{"compound": "Pca2₁ Hf₀.₂₅Zr₀.₇₅O₂ with 12.5% Sc on cation sites, compensated by vacancies on 3.12% of O sites", "system": "stress-free, one quasi-random Zr21Hf7Sc4O62 cell", "method": "DFT-r2SCAN", "remark": "not checked against measurements", "mean optical permittivity": 4.85}
{"compound": "t-phase (P42/nmc) ZrO₂ with Mg dopants on 3.12% of cation sites and both compensating (1.56%) and uncompensated (3.12%) vacancies on the O sublattice", "system": "stress-free, one quasi-random Zr31MgO61 cell", "method": "DFT-HSE06", "remark": "not checked against measurements", "mean optical permittivity": 5.02}
{"compound": "monoclinic (P21/c) HfO2 with Y on 6.25% of the cation sites and Mo on 3.12% of the cation sites", "system": "stress-free, one quasi-random Hf29Y2MoO64 cell", "method": "DFT-HSE06", "remark": "not checked against measurements", "mean optical permittivity": 4.32}
{"compound": "HfO₂:Ca,Ta (3.12 and 6.25 cat%, respectively) in the monoclinic P21/c phase", "system": "stress-free, one quasi-random Hf29Ta2CaO64 cell", "method": "DFT-PBEsol", "remark": "not checked against measurements", "mean optical permittivity": 4.99}
{"compound": "Pca21-phase Hf₀.₅Zr₀.₅O₂ doped with 3.12% Al and 3.12% Gd (cation-site basis) and containing 1.56% compensating O vacancies (O-site basis)", "system": "stress-free, one quasi-random Hf15Zr15AlGdO63 cell", "method": "DFT-PBEsol", "remark": "not checked against measurements", "mean optical permittivity": 5.21}
{"compound": "ZrO₂:Mg,W (6.25 and 6.25 cat%, respectively) in the monoclinic P21/c phase", "system": "stress-free, one quasi-random Zr28Mg2W2O64 cell", "method": "DFT-HSE06", "remark": "not checked against measurements", "mean optical permittivity": 4.54}
{"compound": "polar orthorhombic (Pca21) HfO2 with Si on 6.25% of the cation sites and Sn on 6.25% of the cation sites", "system": "stress-free, one quasi-random Hf28Si2Sn2O64 cell", "method": "DFT-r2SCAN", "remark": "not checked against measurements; the polar phase is strongly distorted", "mean optical permittivity": 4.54}
{"compound": "tetragonal HfO₂:La,V (P42/nmc, 6.25% La and 6.25% V relative to all cations)", "system": "stress-free, one quasi-random Hf28La2V2O64 cell", "method": "r2SCAN+rVV10", "remark": "not checked against measurements; the tetragonal cell is distorted, and is tetragonal only on average; the cell is held, and may deform if free", "mean optical permittivity": 4.86}
{"compound": "Hf₀.₇₅Zr₀.₂₅O₂ (Pca2₁) doped with Ti at 3.12% of the cation sublattice", "system": "stress-free, one quasi-random Hf23Zr8TiO64 cell", "method": "DFT-r2SCAN", "remark": "not checked against measurements", "mean optical permittivity": 4.86}
{"compound": "tetragonal HfO₂:Al,V (P42/nmc, 9.38% Al and 9.38% V relative to all cations)", "system": "stress-free, one quasi-random Hf26Al3V3O64 cell", "method": "DFT-PBEsol", "remark": "not checked against measurements; the tetragonal cell is distorted, and is tetragonal only on average", "mean optical permittivity": 5.25}
{"compound": "Ca- and Ta-codoped o-ZrO₂ (Pca2₁), Ca at 6.25% and Ta at 12.5% of the cation sublattice", "system": "stress-free, one quasi-random Zr26Ta4Ca2O64 cell", "method": "r2SCAN+rVV10", "remark": "not checked against measurements", "mean optical permittivity": 5.05}
{"compound": "tetragonal (P42/nmc) Hf0.5Zr0.5O2 with N on 3.12% of the anion sites and compensating vacancies on 1.56% of the O sites", "system": "clamped to the polar phase's (111) plane at +2% biaxial strain, in its own lowest orientation, one quasi-random Hf16Zr16O61N2 cell", "method": "DFT-r2SCAN", "remark": "not checked against measurements; the tetragonal cell is distorted, and is tetragonal only on average", "mean optical permittivity": 4.94}
{"compound": "polar o-phase HfO₂ (Pca21, No. 29) with S at an anion-site fraction of 1.56%", "system": "stress-free, Hf32O63S cell", "method": "DFT-HSE06", "remark": "not checked against measurements", "mean optical permittivity": 4.51}
{"compound": "tetragonal Hf₀.₅Zr₀.₅O₂:Mg,Ta (P42/nmc, 6.25% Mg and 12.5% Ta relative to all cations)", "system": "stress-free, one quasi-random Hf13Zr13Ta4Mg2O64 cell", "method": "DFT (LDA)", "remark": "not checked against measurements; the tetragonal cell is distorted, and is tetragonal only on average", "mean optical permittivity": 5.38}
{"compound": "monoclinic (P21/c) Hf0.5Zr0.5O2 with Sr on 3.12% of the cation sites and W on 3.12% of the cation sites", "system": "stress-free, one quasi-random Hf15Zr15SrWO64 cell", "method": "DFT (LDA)", "remark": "not checked against measurements", "mean optical permittivity": 5.22}
{"compound": "Pca2₁ Hf₀.₇₅Zr₀.₂₅O₂ with 6.25% Ca on cation sites, compensated by vacancies on 3.12% of O sites", "system": "stress-free, one quasi-random Hf23Zr7Ca2O62 cell", "method": "DFT-HSE06", "remark": "not checked against measurements", "mean optical permittivity": 4.35}